Simulation summary

| Crystal | Space group | Case | Functional | Remark | Result |
|---|---|---|---|---|---|
| the reaction cyclo[CH(SiI3)CHCHCHCH]* → cyclo[CH(SiI2)CHCHCHCH]* + I* on Si-terminated NbSi2(10-12) | - | - | harmonic transition-state theory on rev-vdW-DF2 | this method missed its lab check on barriers; a bond is so stretched that an adsorbate may be little more than its pieces; the surface itself rearranges; the barrier may be too low, as DFT didn't follow the whole path | 300 °C reverse rate constant per site at unit coverages, log10(k/s⁻¹) -7.6 |
| the reaction CH3CH2CH* → CH3CH2C* + H* on Mo(321) | - | - | harmonic transition-state theory on rev-vdW-DF2 | this method missed its lab check on barriers | log10 k_fwd (s⁻¹) at 200 °C 10.9; log10 k_fwd (s⁻¹) at 300 °C 11.2; log10 k_fwd (s⁻¹) at 400 °C 11.5; 300 °C reverse rate constant per site at unit coverages, log10(k/s⁻¹) 3.6 |
| sapphire (Al2O3) | - | C(i), spin magnetic moments of 0 and 1 μB in charge states +4 and +3, respectively, metastable in charge state +4 | r²SCAN | the same atoms are lower as another defect; an unsure charge correction | ΔQ in the one-dimensional configuration coordinate diagram (+4/+3) 1.78 amu^½ Å; maximum ionic displacement between the +4 and +3 charge states 0.28 Å |
| Zn and Ti co-doped wurtzite GaN (4.17% and 4.17% of cation sites, respectively) | - | fully relaxed, single Ga44Zn2Ti2N48 SQS | HSE06 | not checked against measurements | a lattice parameter 3.193 Å; c lattice parameter 5.180 Å |
| silanol-terminated alpha-quartz SiO2 (0001) surface, 9.7 OH nm⁻², all geminal | - | etch step (*O)2SiF2 + HF(g) + H2O(g) → (*O)SiF3 + *OH + H2O(g) (HF breaking the Si-O back bond, with H2O as the proton's relay), 1.44 nm^2 surface supercell | ωB97M-V//r2SCAN+rVV10 | r2SCAN+rVV10 missed its lab check on barriers; a higher saddle may lie on the way; a lower path may exist; the saddle covers only a later part of the step | energy barrier from the adsorbed state 1.19 eV; transition state energy with respect to the separated reactants -0.02 eV |
| supported Ru_4 cluster on bare RuO2(110) | - | most stable three-dimensional or standing geometry | GGA-PBEsol | the slab's magnetism may be an artefact | shortest Ru-Ru bond length in the cluster 2.25 Å; distance to the nearest surface O atom 1.90 Å; net Bader charge of the cluster 1.77 e; m_s of the cluster (Hirshfeld, net) 0.0 μB; E_adh, frozen free-cluster reference (positive = bound) 10.52 eV |
| amorphous InGaZnO_x (In/Ga/Zn molar ratio 1/2/1) | - | Ga atom (neighbours O at 1.88, 1.93, 1.96 and 2.02 Å; H at 1.60 Å; nearest metal Ga at 2.80 Å; 1.6 Å from the defect) at an O vacancy holding one H (charge -1; as H on metal; the missing O was bonded to 1 In and 2 Ga; nearest metals In at 1.6 Å, Ga at 1.7 Å, Ga at 2.0 Å, Zn at 3.4 Å and In at 3.8 Å) | r2SCAN ΔSCF | not checked against measurements; a learned potential made the glass; metals trap two of the electrons, and in HSE06 such forms are almost never as stable as charge +1; without the cell's charged background, about 0.2 eV higher per unit of positive charge | gallium 2p core-level binding energy minus its mean value in the film without defects -0.43 eV |
| rutile TiO2 with 2 Ti replaced by Sc and 1 oxygen vacancy in a supercell of 16 formula units | - | most stable ordering identified (P1), optimized at zero stress, undistorted rutile axes labeled so that a ≤ b | PBEsol on r2SCAN+rVV10 geometries | not checked against measurements; the rutile cell can't hold a distortion that may lower it | mean Born effective charge Z*_aa of O -2.86 e; mean Born charge of oxygen in the b direction -2.86 e; mean Born effective charge Z*_cc of O -3.45 e |
| diamond cubic Si | Fd-3m | Se on Si's site next to interstitial O, net spin 1 μB at charge +1 and 0 μB at charge 0 | HISS | such values missed their lab check | spectral width of the emission at T = 0 K (e⁻ capture, initial q = +1) 0.05 eV; spectral width of the emission at T = 0 K (h⁺ capture, initial q = 0) 0.02 eV |
| amorphous Si3N4, surface groups: 4.3 NH2/nm² + 4.3 NH/nm² | - | reaction N-H* + Ru(tmm)(CO)3 → N-Ru(CO)3(tmm·H)* (Ru(tmm)(CO)3 = tricarbonyl(trimethylenemethane)ruthenium) at a full inhibitor layer of hexafluoroacetylacetone (enol) (bound by Hhfac + NH2* → C5HO2F6* + NH3; 1.7 per nm²), simulation cell cross-section 1.16 nm² | HSE06-D3(BJ)//r2SCAN+rVV10 | not checked against measurements; from a constrained structure, not a true saddle; its edge-sharing tetrahedra may be unusually reactive; one patch of a glass that a learned potential made; the slab has a lower form | E_TS relative to the separated reactants 2.50 eV; reaction barrier from the adsorbed state 2.95 eV; transition-state energy difference between the inhibited and uninhibited surfaces (inhibited − uninhibited, each at its best site) 2.15 eV |
| Ta(NH2)(HF)F2* → Ta(NH2)F2* + HF* on the N-terminated ε-TaN(10-11) surface | - | - | harmonic transition-state theory on r2SCAN+rVV10//rev-vdW-DF2 | the same calculation in rev-vdW-DF2 missed its lab check on barriers; a reactant or product has no intact minimum | log10 k_fwd (s⁻¹) at 200 °C 11.2; log10 k_fwd (s⁻¹) at 300 °C 11.6; log10 k_fwd (s⁻¹) at 400 °C 11.9 |
| uncovered Ru(0001) vs. NH2/NH-terminated amorphous Si3N4 (4.3 and 4.3 per nm² respectively) | - | initial uptake of tricarbonyl(2,3-dimethylbutadiene)ruthenium after the inhibitor acetylacetone (enol) (100 Pa; a layer with a one-molecule gap in each cell wherever it stays), precursor pressure of 10 Pa | transition-state theory on optB88-vdW//r2SCAN+rVV10 (no better than guessing on published processes) | r2SCAN+rVV10 missed its lab check on sticking probabilities; first steps on ideal surfaces, not a film's selectivity; one patch of a glass that a learned potential made; the slab has a lower form; this approach missed its lab check on selectivity; uptake on Ru(0001) may be too high | log10 uptake rate on Ru(0001) minus log10 uptake rate on Si3N4 at 150 °C 15.7; log10 uptake rate on Ru(0001) minus log10 uptake rate on Si3N4 at 250 °C 13.6; log10 uptake rate on Ru(0001) minus log10 uptake rate on Si3N4 at 350 °C 12.0 |
| zirconium-doped wurtzite Al0.75Sc0.25N (6.25% of the cation sites) with 2.08% compensating cation vacancies | - | (0001) layer biaxially strained by -1%, one quasi-random Al32Sc12Zr3N48 structure, one polar domain | LDA | not checked against measurements | piezoelectric stress constant e33 2.76 C/m²; piezoelectric stress constant e31 -0.76 C/m²; piezoelectric stress constant e15 -0.31 C/m²; e31,f -2.47 C/m² |
| molybdenum silicide MoSi2 | No. 139 | unsupported 0.68-nm-thick nanosheet with (110) faces, made, 3 layers of atoms, upper face decorated with ordered nitrogen adatoms (5.6 nm⁻²), J ∥ [1-1-1], T = 300 K | r²SCAN | not checked against measurements | ballistic electrical conductance per unit width with a rigid -0.2 eV shift of the Fermi level 3.89 G₀/nm; ballistic electrical conductance per unit width with a rigid -0.1 eV shift of the Fermi level 4.32 G₀/nm; ballistic electrical conductance per unit width with a rigid +0.1 eV shift of the Fermi level 3.20 G₀/nm; ballistic electrical conductance per unit width with a rigid +0.2 eV shift of the Fermi level 2.74 G₀/nm |
| adsorbed Al atom (Al_ad) on free-standing monolayer 1T-PtS2 | - | - | HSE06 | the same atoms are lower as another defect; such sites, shapes and spins missed their lab check | height of the Al atom above the outermost atomic plane (q = +1) 1.91 Å; Bader charge of the Al atom in charge state +1 0.91 e; total magnetic moment (spin only) in charge state 0 1 μB; nearest-neighbor distance of the Al atom (to S) in the 0 charge state 2.19 Å; height of the Al atom above the outermost atomic plane (q = 0) 0.33 Å; Bader charge of the Al atom in charge state 0 2.27 e |
| Ta2Cl10(s) → Ta2Cl10(g) | - | molecular crystal, space group C2/m, Z = 3 in the primitive cell | rev-vdW-DF2 | this method missed its lab check on differences between like compounds; this functional's sublimation energies depend on the pseudopotentials | electronic sublimation energy (no vibrational corrections) 121.2 kJ/mol; latent heat of sublimation at 298 K 116.1 kJ/mol; negative of the intermolecular contribution to the lattice energy (−U_inter) 121.7 kJ/mol; intramolecular energy change on going from the crystal conformation to the relaxed gas-phase conformation -0.4 kJ/mol |
| amorphous InGaZnO4 of low density (4.75 g/cm³) | - | O atom (bonded to 1 In and 2 Ga; 3.02 Å from the defect) at interstitial H (charge -1; as a hydroxyl; nearest metals Ga at 2.5 Å, Zn at 2.5 Å, Ga at 2.9 Å, Zn at 2.9 Å and Zn at 3.2 Å) | r²SCAN | not checked against measurements; a learned potential made the glass; metals trap two of the electrons, and in HSE06 such forms are almost never as stable as charge +1; includes a lasting rearrangement of the glass; without the cell's charged background, about 0.2 eV higher per unit of positive charge; with the core hole its sign may differ | initial-state contribution to the O 1s binding energy shift from the average over O atoms in the defect-free film 0.11 eV; O 1s binding energy shift in the initial-state approximation, relative to the same atom without the defect -0.32 eV |
| Al(CH3CH(CH2)CH3)2F adsorbed on Al-terminated Al3Ti(110) | - | - | detailed balance with unit sticking on rev-vdW-DF2 | this method missed its lab check on binding energies; some starts fell apart, so it may be short-lived | log10(k_des/s⁻¹) at 200 °C 2.4; log10(k_des/s⁻¹) at 300 °C 5.2; log10(k_des/s⁻¹) at 400 °C 7.2 |
| beta-Ga2O3 | - | F(O)-Li(Ga) complex, energetically preferred configuration in each charge state | HSE06 | the supercell may bias an open shell's anisotropy; not checked against measurements | CTL (0/-1) referenced to the valence band edge, cell volume changed hydrostatically by -1.5% 1.332 eV; CTL (0/-1) referenced to the valence band edge, cell volume changed hydrostatically by +1.5% 1.368 eV; defect level E(0/-1) − E_v, (001) biaxial strain of -2% 1.272 eV; defect level E(0/-1) − E_v, (001) biaxial strain of +2% 1.365 eV; thermodynamic transition level ε(0/-1) relative to the valence band maximum, uniaxial stress along [100] giving -1% strain 1.319 eV; thermodynamic transition level ε(0/-1) relative to the valence band maximum, uniaxial stress along [100] giving +1% strain 1.382 eV |
| substitutional defect Sn_O in an unsupported SnO sheet one monolayer thick | - | - | r2SCAN+rVV10 with spin–orbit coupling | such values missed their lab check | (-1/-2) defect level above the top of the valence band 2.68 eV; (-1/-2) defect level below the bottom of the conduction band 0.73 eV; (-1/-2) transition level referenced to vacuum -3.18 eV |
| Au-Al compound AuAl | No. 11 | off-center Cl_Au, the 2e Au site whose nearest neighbor is Al at 2.61 Å, cell with β = 92° | PBEsol + defect scattering theory | not checked against measurements | Tr(Δρ_0)/(3c) (c → 0) 22.1 μΩ cm per at.% |
| CH3CHCCCH2 on the Ru/Si-terminated CsCl-type RuSi(110) surface | - | - | rev-vdW-DF2 | - | d_min(C–Ru), adsorbate C to surface Ru 2.28 Å; d_min(C–Si), adsorbate C to surface Si 1.88 Å; longest C-C bond length in the adsorbate 1.50 Å |
| Nb-Au compound NbAu2 | No. 191 | (10-11) single crystal, transport along [-12-10], fully diffuse surface scattering (p = 0) | PBEsol + a Boltzmann size-effect model | not checked against measurements; its bulk resistivity comes from a calculation that missed its lab check; the phonons aren't converged; the lattice has imaginary phonons at 295 K in one or more functionals | thin-film resistivity at 295 K and 5 nm thickness 50.3 μΩ·cm; thin-film resistivity at 295 K and 10 nm thickness 37.8 μΩ·cm; thin-film resistivity at 295 K and 20 nm thickness 30.9 μΩ·cm |
| Ti vacancy in a stack of monoclinic ZrO2(010) between TiN(001) electrodes | - | topmost electrode plane facing the oxide at interface 1, 5 N + 1 O ligands, N_s = 9.2×10¹³ cm⁻² | GGA-PBEsol | one site in one model; includes a wider rearrangement of the stack; not checked against measurements | formation energy at the electrode's Fermi level (against hcp Ti) 4.72 eV |